paraelectric antimony sulfoiodide in Pnma, No. 62, cadmium on the antimony site, 1 in 8; MACE-MPA-0 (machine-learned potential) (remark: doubtful: it includes the strain energy of another functional's geometry); substitution energy: 0.1 eV
Ti2Ni in Fd-3m, No. 227, niobium on the titanium site (6-fold site), 1 in 16; r2SCAN+rVV10; substitution energy: 0.6 eV
Y3Ag3SnSe8 in R-3m, Pt substituting for Ag, 1 in 6; DFT-LDA (remark: doubtful: it includes the strain energy of another functional's geometry); substitution energy: 0.8 eV
ZnSiPAs in I212121, No. 24, germanium on the phosphorus site, 1 in 8; HSE (remark: doubtful: it includes the strain energy of another functional's geometry); substitution energy: 1.9 eV